First-principles data

monoclinic HfO2, N dopant on an O site next to a H interstitial defect, most stable geometry for each charge state by DD-r2SCAN (remark: not checked against measurements) -> minimum principal component of the elastic dipole tensor for q = 0 (positive = expansive) -1.2 eV, middle principal value of the elastic dipole tensor P_ij at q = 0 (positive = expands the crystal) 2.3 eV, maximum eigenvalue of the elastic dipole tensor P_ij for q = 0 (positive = expansive) 6.6 eV
rutile GeO2 in P4_2/mnm, Si dopant on a Ge site next to a vacancy on the Ge sublattice, most stable geometry for each charge state by DD-r2SCAN (remark: the supercell may bias an open shell's anisotropy; not checked against measurements) -> lowest of the three principal elastic dipole components, charge -2, Fermi level pinned to the VBM (positive = lattice dilation) -8.3 eV, median eigenvalue of P_ij for q = -2 and E_F = E_v (positive = lattice expansion) 4.1 eV, largest principal elastic dipole component, q = -2, Fermi level referenced to and set at the VBM (positive sign for lattice dilation) 9.6 eV
beta-Ga2O3 in C2/m, Ge on Ga's site next to a vacancy of Ga, in its lowest form at each charge by DD-r2SCAN (remark: not checked against measurements) -> lowest of the three principal elastic dipole components, charge -2, Fermi level pinned to the VBM (positive = lattice dilation) -13.7 eV, median eigenvalue of P_ij for q = -2 and E_F = E_v (positive = lattice expansion) 2.5 eV, largest principal elastic dipole component, q = -2, Fermi level referenced to and set at the VBM (positive sign for lattice dilation) 7.1 eV
c-BN, N self-interstitial, most stable geometry for each charge state by DD-r2SCAN (remark: not checked against measurements) -> minimum principal component of the elastic dipole tensor for q = 0 (positive = expansive) 11.4 eV, middle principal value of the elastic dipole tensor P_ij at q = 0 (positive = expands the crystal) 23.6 eV, maximum eigenvalue of the elastic dipole tensor P_ij for q = 0 (positive = expansive) 45.9 eV
monoclinic ZrO2, Cu dopant on a Zr site, most stable geometry for each charge state by HSE06 (remark: not checked against measurements) -> lowest of the three principal elastic dipole components, charge -3, Fermi level pinned to the VBM (positive = lattice dilation) 1.7 eV, median eigenvalue of P_ij for q = -3 and E_F = E_v (positive = lattice expansion) 8.4 eV, largest principal elastic dipole component, q = -3, Fermi level referenced to and set at the VBM (positive sign for lattice dilation) 17.6 eV
sinoite (Si2N2O), Mn dopant on a Si site, most stable geometry for each charge state by r2SCAN (remark: the supercell may bias an open shell's anisotropy; not checked against measurements) -> lowest of the three principal elastic dipole components, charge -1, Fermi level pinned to the VBM (positive = lattice dilation) 4.6 eV, median eigenvalue of P_ij for q = -1 and E_F = E_v (positive = lattice expansion) 9.0 eV, largest principal elastic dipole component, q = -1, Fermi level referenced to and set at the VBM (positive sign for lattice dilation) 13.7 eV
AlN, Cl interstitial defect, ground-state configuration along the migration path by PBEsol (remark: not checked against measurements) -> lowest of the three principal elastic dipole components, charge +1, Fermi level pinned to the VBM (positive = lattice dilation) 9.7 eV, median eigenvalue of P_ij for q = +1 and E_F = E_v (positive = lattice expansion) 15.7 eV, largest principal elastic dipole component, q = +1, Fermi level referenced to and set at the VBM (positive sign for lattice dilation) 34.4 eV
beta-Si3N4 in P63/m, interstitial Ag, in its lowest form at each charge by DD-r2SCAN (remark: not checked against measurements) -> lowest of the three principal elastic dipole components, charge +1, Fermi level pinned to the VBM (positive = lattice dilation) 1.2 eV, median eigenvalue of P_ij for q = +1 and E_F = E_v (positive = lattice expansion) 9.3 eV, largest principal elastic dipole component, q = +1, Fermi level referenced to and set at the VBM (positive sign for lattice dilation) 9.3 eV
3C-SiC in F-43m, O on C's site next to interstitial H, in its lowest form at each charge by DD-r2SCAN (remark: not checked against measurements) -> lowest of the three principal elastic dipole components, charge +1, Fermi level pinned to the VBM (positive = lattice dilation) 1.1 eV, median eigenvalue of P_ij for q = +1 and E_F = E_v (positive = lattice expansion) 1.5 eV, largest principal elastic dipole component, q = +1, Fermi level referenced to and set at the VBM (positive sign for lattice dilation) 13.6 eV
Si, substitutional As next to substitutional As, most stable geometry for each charge state by r2SCAN (remark: the pair may not be bound) -> lowest of the three principal elastic dipole components, charge +1, Fermi level pinned to the VBM (positive = lattice dilation) 0.8 eV, median eigenvalue of P_ij for q = +1 and E_F = E_v (positive = lattice expansion) 0.8 eV, largest principal elastic dipole component, q = +1, Fermi level referenced to and set at the VBM (positive sign for lattice dilation) 9.8 eV
InGaZnO4 in P2/m, Li dopant on a Zn site next to a F interstitial defect, cation-ordered structure, lowest-energy configuration for each charge state by DD-r2SCAN (remark: the supercell may bias an open shell's anisotropy; not checked against measurements) -> lowest of the three principal elastic dipole components, charge -1, Fermi level pinned to the VBM (positive = lattice dilation) 1.9 eV, median eigenvalue of P_ij for q = -1 and E_F = E_v (positive = lattice expansion) 12.2 eV, largest principal elastic dipole component, q = -1, Fermi level referenced to and set at the VBM (positive sign for lattice dilation) 14.4 eV
HfZrO4 in Pc, Si on Hf's site next to interstitial H, an ordered alloy, in its lowest form at each charge by DD-r2SCAN (remark: not checked against measurements) -> lowest of the three principal elastic dipole components, charge -1, Fermi level pinned to the VBM (positive = lattice dilation) 9.2 eV, median eigenvalue of P_ij for q = -1 and E_F = E_v (positive = lattice expansion) 9.6 eV, largest principal elastic dipole component, q = -1, Fermi level referenced to and set at the VBM (positive sign for lattice dilation) 13.7 eV